First-principles data

HSE06 gives a Li atom occupying a Ga lattice site (LiGa) in wurtzite GaN (space group P6_3mc) (in its lowest form at each charge) (remark: not checked against measurements) a change in formation energy at a hydrostatic volume change of -1.5% (charge -1, Fermi level at the valence band top) of 44 meV, a change in formation energy at a hydrostatic volume change of +1.5% (charge -1, Fermi level at the valence band top) of -53 meV, a change in formation energy at -2% biaxial strain in the (001) plane (charge -1, Fermi level at the valence band top) of 81 meV, a change in formation energy at +2% biaxial strain in the (001) plane (charge -1, Fermi level at the valence band top) of -278 meV, a change in formation energy at -1% strain under uniaxial stress along [100] in the most favourable orientation (charge -1, Fermi level at the valence band top) of -21 meV and a change in formation energy at +1% strain under uniaxial stress along [100] in the most favourable orientation (charge -1, Fermi level at the valence band top) of -58 meV.

HSE06 predicts that a vacancy of Al in alpha-Al2O3 (space group R-3c) (in its lowest form at each charge) (remark: the supercell may bias an open shell's anisotropy; not checked against measurements) has a change in formation energy at a hydrostatic volume change of -1.5% (charge -1, Fermi level at the valence band top) of 108 meV, a change in formation energy at a hydrostatic volume change of +1.5% (charge -1, Fermi level at the valence band top) of -122 meV, a change in formation energy at -2% biaxial strain in the (001) plane (charge -1, Fermi level at the valence band top) of -2 meV, a change in formation energy at +2% biaxial strain in the (001) plane (charge -1, Fermi level at the valence band top) of -381 meV, a change in formation energy at -1% strain under uniaxial stress along [100] in the most favourable orientation (charge -1, Fermi level at the valence band top) of -7 meV and a change in formation energy at +1% strain under uniaxial stress along [100] in the most favourable orientation (charge -1, Fermi level at the valence band top) of -77 meV.

HSE06 predicts that an O self-interstitial next to an O self-interstitial (O_i–O_i) in quartz (SiO2) (space group P3_221) (in its lowest form at each charge) (remark: the supercell may bias an open shell's anisotropy; not checked against measurements) has a change in formation energy at a hydrostatic volume change of -1.5% (charge -1, Fermi level at the valence band top) of 131 meV, a change in formation energy at a hydrostatic volume change of +1.5% (charge -1, Fermi level at the valence band top) of -126 meV, a change in formation energy at -2% biaxial strain in the (001) plane (charge -1, Fermi level at the valence band top) of 359 meV, a change in formation energy at +2% biaxial strain in the (001) plane (charge -1, Fermi level at the valence band top) of -336 meV, a change in formation energy at -1% strain under uniaxial stress along [100] in the most favourable orientation (charge -1, Fermi level at the valence band top) of 64 meV and a change in formation energy at +1% strain under uniaxial stress along [100] in the most favourable orientation (charge -1, Fermi level at the valence band top) of -120 meV.

HSE06 predicts that an As atom occupying an O lattice site (AsO) in monoclinic HfO2 (space group P2_1/c) (in its lowest form at each charge) (remark: not checked against measurements) has a change in formation energy at a hydrostatic volume change of -1.5% (charge -1, Fermi level at the valence band top) of 145 meV, a change in formation energy at a hydrostatic volume change of +1.5% (charge -1, Fermi level at the valence band top) of -147 meV, a change in formation energy at -2% biaxial strain in the (001) plane (charge -1, Fermi level at the valence band top) of 839 meV, a change in formation energy at +2% biaxial strain in the (001) plane (charge -1, Fermi level at the valence band top) of -779 meV, a change in formation energy at -1% strain under uniaxial stress along [100] (charge -1, Fermi level at the valence band top) of 63 meV and a change in formation energy at +1% strain under uniaxial stress along [100] (charge -1, Fermi level at the valence band top) of -77 meV.

HSE06 predicts that a Zr interstitial (Zr_i) in diamond cubic Si (space group Fd-3m) (in its lowest form at each charge) (remark: the spin is unsure) has a change in formation energy at a hydrostatic volume change of -1.5% (charge +2, Fermi level at the valence band top) of 168 meV, a change in formation energy at a hydrostatic volume change of +1.5% (charge +2, Fermi level at the valence band top) of -160 meV, a change in formation energy at -2% biaxial strain in the (001) plane in the most favourable orientation (charge +2, Fermi level at the valence band top) of 454 meV, a change in formation energy at +2% biaxial strain in the (001) plane in the most favourable orientation (charge +2, Fermi level at the valence band top) of 54 meV, a change in formation energy at -1% strain under uniaxial stress along [110] in the most favourable orientation (charge +2, Fermi level at the valence band top) of 205 meV and a change in formation energy at +1% strain under uniaxial stress along [110] in the most favourable orientation (charge +2, Fermi level at the valence band top) of 6 meV.

PBEsol gives a Ge atom occupying a Ta lattice site (GeTa) in rock-salt TaC (remark: not checked against measurements) a change in formation energy at a hydrostatic volume change of -1.5% of 4 meV, a change in formation energy at a hydrostatic volume change of +1.5% of -14 meV, a change in formation energy at -2% biaxial strain in the (001) plane of -30 meV, a change in formation energy at +2% biaxial strain in the (001) plane of -53 meV, a change in formation energy at -1% strain under uniaxial stress along [100] of 1 meV and a change in formation energy at +1% strain under uniaxial stress along [100] of -9 meV.

PBEsol predicts that a Mo atom occupying a Cu lattice site (MoCu) in khatyrkite (CuAl2) (remark: not checked against measurements) has a change in formation energy at a hydrostatic volume change of -1.5% of 93 meV, a change in formation energy at a hydrostatic volume change of +1.5% of -88 meV, a change in formation energy at -2% biaxial strain in the (001) plane of 188 meV, a change in formation energy at +2% biaxial strain in the (001) plane of -188 meV, a change in formation energy at -1% strain under uniaxial stress along [100] of 28 meV and a change in formation energy at +1% strain under uniaxial stress along [100] of -31 meV.

HSE06 gives a S atom occupying a N lattice site (SN) in w-AlN (in its lowest form at each charge) (remark: not checked against measurements) a change in formation energy at a hydrostatic volume change of -1.5% (charge +1, Fermi level at the valence band top) of 244 meV, a change in formation energy at a hydrostatic volume change of +1.5% (charge +1, Fermi level at the valence band top) of -238 meV, a change in formation energy at -2% biaxial strain in the (001) plane (charge +1, Fermi level at the valence band top) of 311 meV, a change in formation energy at +2% biaxial strain in the (001) plane (charge +1, Fermi level at the valence band top) of -292 meV, a change in formation energy at -1% strain under uniaxial stress along [100] in the most favourable orientation (charge +1, Fermi level at the valence band top) of 48 meV and a change in formation energy at +1% strain under uniaxial stress along [100] in the most favourable orientation (charge +1, Fermi level at the valence band top) of -51 meV.

HSE06 gives interstitial O next to interstitial O in monoclinic ZrO2 (space group P21/c) (in its lowest form at each charge) (remark: the supercell may bias an open shell's anisotropy; not checked against measurements) a change in formation energy at a hydrostatic volume change of -1.5% (charge +1, Fermi level at the valence band top) of 171 meV, a change in formation energy at a hydrostatic volume change of +1.5% (charge +1, Fermi level at the valence band top) of -165 meV, a change in formation energy at -2% biaxial strain in the (001) plane (charge +1, Fermi level at the valence band top) of 180 meV, a change in formation energy at +2% biaxial strain in the (001) plane (charge +1, Fermi level at the valence band top) of -176 meV, a change in formation energy at -1% strain under uniaxial stress along [100] (charge +1, Fermi level at the valence band top) of 9 meV and a change in formation energy at +1% strain under uniaxial stress along [100] (charge +1, Fermi level at the valence band top) of -3 meV.

HSE06 predicts that antisite Al on the As sublattice (AlAs) in zinc-blende AlAs (space group F-43m) (in its lowest form at each charge) (remark: not checked against measurements) has a change in formation energy at a hydrostatic volume change of -1.5% (charge -1, Fermi level at the valence band top) of 74 meV, a change in formation energy at a hydrostatic volume change of +1.5% (charge -1, Fermi level at the valence band top) of -77 meV, a change in formation energy at -2% biaxial strain in the (001) plane in the most favourable orientation (charge -1, Fermi level at the valence band top) of -59 meV, a change in formation energy at +2% biaxial strain in the (001) plane in the most favourable orientation (charge -1, Fermi level at the valence band top) of -321 meV, a change in formation energy at -1% strain under uniaxial stress along [110] in the most favourable orientation (charge -1, Fermi level at the valence band top) of -97 meV and a change in formation energy at +1% strain under uniaxial stress along [110] in the most favourable orientation (charge -1, Fermi level at the valence band top) of -79 meV.

HSE06 gives a P-site vacancy next to a Si atom occupying a Ga lattice site (VP–SiGa) in zinc-blende GaP (space group F-43m) (in its lowest form at each charge) (remark: the pair may not be bound; not checked against measurements) a change in formation energy at a hydrostatic volume change of -1.5% (charge +2, Fermi level at the valence band top) of 9 meV, a change in formation energy at a hydrostatic volume change of +1.5% (charge +2, Fermi level at the valence band top) of -24 meV, a change in formation energy at -2% biaxial strain in the (001) plane in the most favourable orientation (charge +2, Fermi level at the valence band top) of 127 meV, a change in formation energy at +2% biaxial strain in the (001) plane in the most favourable orientation (charge +2, Fermi level at the valence band top) of 201 meV, a change in formation energy at -1% strain under uniaxial stress along [110] in the most favourable orientation (charge +2, Fermi level at the valence band top) of 118 meV and a change in formation energy at +1% strain under uniaxial stress along [110] in the most favourable orientation (charge +2, Fermi level at the valence band top) of 50 meV.

HSE06 predicts that a N-site vacancy (VN) in sinoite (Si2N2O) (in its lowest form at each charge) (remark: not checked against measurements) has a change in formation energy at a hydrostatic volume change of -1.5% (charge +1, Fermi level at the valence band top) of -112 meV, a change in formation energy at a hydrostatic volume change of +1.5% (charge +1, Fermi level at the valence band top) of 96 meV, a change in formation energy at -2% biaxial strain in the (001) plane (charge +1, Fermi level at the valence band top) of -284 meV, a change in formation energy at +2% biaxial strain in the (001) plane (charge +1, Fermi level at the valence band top) of 124 meV, a change in formation energy at -1% strain under uniaxial stress along [100] (charge +1, Fermi level at the valence band top) of -43 meV and a change in formation energy at +1% strain under uniaxial stress along [100] (charge +1, Fermi level at the valence band top) of 38 meV.